DFT results

Calculations on a Cd_{Ag} center in AgS2 (Fmmm) (1 of 10 replaced) with HSE06+D3(BJ) (remark: doubtful: it includes the strain energy of another functional's geometry) yield a substitution energy of -0.3 eV.

Calculations on Sn2VSe6 (R-3) with DFT (LDA) (remark: doubtful: the cells may differ in a second way, such as a distortion that only some of them made, so their differences needn't come from the stated change) yield an average DOS within approximately ±0.2 eV of the Fermi level of 0.505 states/eV per atom.

With TM, we obtain for a Sc_{Ga}⁰ center (site 2 of 2) in Ga3PdSc4 (P4/mmm) (vs. pure elements, 32 atoms/cell) (remark: doubtful: it includes the strain energy of another functional's geometry) a formation energy of 1.7 eV.

With DFT (LDA), we obtain for the (001) surface of MnAlSi (P4/nmm) (5.7 Å film) a work function Φ of 4.7 eV.

Calculations on a V_{N}⁰ center (next to 1 Y and 5 Zr) in Zr3YN4 (Cmmm) (vs. pure elements, 32 atoms/cell) with BEEF-vdW (remark: doubtful: it includes the strain energy of another functional's geometry) yield a formation energy of 3.2 eV.

Calculations on Ga substituting for V in D022 VAl3 (I4/mmm) (1 in 9) with DFT (LDA) (remark: doubtful: it includes the strain energy of another functional's geometry) yield a substitution energy of 2.5 eV.

Calculations on Ir2Nb2Mg (P4/mbm) with hybrid DFT (HSE06) yield an average DOS within approximately ±0.4 eV of the Fermi level of 0.457 states/eV per atom.

Calculations on Mn substituting for Ag in Ba2RhAgN (P4/mmm) (1 in 6) with DFT (PBEsol) yield an average DOS within approximately ±0.4 eV of the Fermi level of 0.499 states/eV per atom, an electron spin polarization in an energy window around EF of -20.07 %, a net spin magnetization integrated over the cell of 4.32 μB and a largest on-site spin moment of 4.351 μB.

Calculations on the (110) facet of Ni3Ti2Si4 (Cmce) (7.0-Å-thick slab) with DFT (r2SCAN) yield an average DOS within approximately ±0.2 eV of the Fermi level of 0.499 states/eV per atom.

Calculations on the (11-20) facet of FeLa (R-3m) (7.9-Å-thick slab) with HSEsol (remark: doubtful: it includes the strain energy of another functional's geometry) yield a surface energy per unit area of 1.0 J m-2.

With GW (G0W0@r2SCAN), we obtain for a V_{I}⁰ center in Ba2CN2BrI (Cm) (simulation box of 28 atoms) a calculated largest energy gap near the Fermi level of 2.582 eV and a calculated HOMO-LUMO gap of 1.802 eV.

Calculations on a (010) film of Ni3Co2As2 (~11 Å thick, indexed on the ordered crystal's axes, outermost Co replaced by Mn) with PBEsol+DMFT yield a largest persistent d-electron local moment in the paramagnet of 3.588 μB and a largest unscreened (instantaneous) d-shell local moment of 3.723 μB.